Calculated properties

tetragonal WSiO4 (I-4m2)
functional: PBEsol
volume: 10.7 Å³ per atom

cubic Sr3AsBi (Pm-3m)
functional: PBEsol+D3(BJ)
bulk modulus: 34 GPa

tetragonal Sr2GaVO6 (P4/mmm)
functional: PBEsol
formation energy: -2.63 eV per atom

cubic TaN (F-43m), in the HfN lattice
functional: PBEsol
calculated band gap: 0.00 eV
experiment: unstrained TaN (ε, hexagonal, P-62m): band gap = 0 eV (a metal, no gap)

half-Heusler TiNiSi
functional: PET-OMat-S (machine-learned potential)
shear modulus (Hill average): 90.04 GPa
Young's modulus (Hill average): 222.2 GPa
elastic constant C11: 256.4 GPa
elastic constant C12: 80.35 GPa
elastic constant C44: 91.41 GPa
Poisson's ratio (Hill average): 0.234

rhombohedral C (R-3)
functional: Tersoff (force field)
remark: doubtful
bulk modulus: 385 GPa
experiment: C (diamond): bulk modulus = 443 GPa (isothermal)

orthorhombic ZrTi2N3 (Immm), (001) in-plane biaxial strain of +1%
functional: r2SCAN
density of states within about 0.2 eV of the Fermi level: 0.421 states/eV per atom
energy relative to the unstrained cell: 3.598 meV/atom
mean in-plane stress, positive in tension: 5.552 GPa

tetragonal Ca6As2Cl3Br3 (P-4m2)
functional: PBEsol
density: 3.170 g/cm³
mean distance to the nearest neighbour: 2.851 Å
lattice constant a: 5.780 Å
lattice constant c: 11.54 Å

rhombohedral Cd7ZnS4Te4 (R3m)
functional: Stillinger-Weber (force field)
volume: 28.2 Å³ per atom

rhombohedral Mn2CoNiSb2 (R3m), external pressure of 12 GPa
functional: PW91
density of states within about 0.2 eV of the Fermi level: 0.317 states/eV per atom
spin polarisation near the Fermi level: 99.74 %
largest spin moment on one atom: 3.297 μB

hexagonal Ga2NP (P-6m2), in the Al2NP lattice
functional: PBE+D3(BJ)
mean distance to the nearest neighbour: 2.108 Å
mean distance from the Ga site to its 3 nearest neighbours: 2.108 Å

orthorhombic Na2FeGe2O6 (Fdd2)
functional: PBE+U
formation energy: -2.04 eV per atom